DFT results

Al2InN3(010) surface [Cc, monoclinic], 4.9 Å thick film
functional: HSE06
ionization potential: 5.36 eV

Ba2NiF6, (0001) film, about 9 Å thick (on the ordered crystal's own axes)
functional: PBEsol
ionization potential: 3.91 eV

InCa3N3(001) surface [Cmcm, orthorhombic], 7.5 Å thick film
functional: r2SCAN+rVV10
ionization potential: 3.72 eV

MoYN3(110) surface [Pmc21, orthorhombic], 12.1 Å thick film
functional: PBEsol
ionization potential: 6.03 eV

CsTiO6I [P312], (11-20) surface, 10.4 Å film
functional: r²SCAN
ionization potential: 7.75 eV

vacancy-ordered double perovskite SnCs2Br6(111) surface, 18.7 Å thick film
functional: LDA
ionization potential: 6.42 eV

Ga2AlB2As5 [R3m], (11-20) surface, 3.7 Å film
functional: r²SCAN
ionization potential: 5.66 eV

Ga2AlSb3 [Cmc21], (100) surface, 13.0 Å film
functional: r2SCAN+D3(BJ)-ATM
ionization potential: 4.93 eV

AuCsTe(001) surface [Pmma, orthorhombic], 14.5 Å thick film
functional: EV93
ionization potential: 3.05 eV

orthorhombic TlO4Cl(001) surface [Pnma, orthorhombic], 11.2 Å thick film
functional: PBEsol
ionization potential: 7.40 eV

In2Sc2YN5(110) surface [I4/mmm, tetragonal], 4.6 Å thick film
functional: r²SCAN
ionization potential: 3.74 eV

InKSbH(11-20) surface [R3m, rhombohedral], 11.3 Å thick film
functional: MS-PBEl
ionization potential: 3.87 eV

SnInSe3 [P-31m, trigonal], sheet, 1L
functional: r2SCAN+D3(BJ)
ionization potential: 5.94 eV

α-V2Cu3O8(001) surface [P-1, triclinic], 6.1 Å thick film
functional: r²SCAN
ionization potential: 6.82 eV

ZrBaO3(11-20) surface [R-3c, rhombohedral], 5.9 Å thick film
functional: HSE06
ionization potential: 5.66 eV

Ca2BN2F(001) surface [Pnma, orthorhombic], 9.9 Å thick film
functional: PBEsol
ionization potential: 4.52 eV

Be2MgS3(010) surface [Cc, monoclinic], 16.4 Å thick film
functional: r²SCAN
ionization potential: 6.35 eV

Hg2CdS2Se(010) surface [Cmc21, orthorhombic], 10.9 Å thick film
functional: SG4
ionization potential: 5.45 eV

PtSSe [Cm, monoclinic], sheet, 1L
functional: SCAN+rVV10
remark: doubtful
ionization potential: 6.64 eV

Ga3AlBAs5 [Imm2], (100) surface, 3.8 Å film
functional: r²SCAN
ionization potential: 5.28 eV

ordered Ga0.5Al0.5N, (010) film, ~8 Å thick
functional: TASK
ionization potential: 4.51 eV

LaBiO4 [C2/c], (001) surface, 6.2 Å film
functional: PBEsol
ionization potential: 5.52 eV

SnZrS4 [Pmc21, orthorhombic], sheet, 2-layer
functional: LDA
ionization potential: 6.69 eV

CuMn2As2O8(001) surface [P-1, triclinic], 6.2 Å thick film
functional: PBEsol
ionization potential: 5.85 eV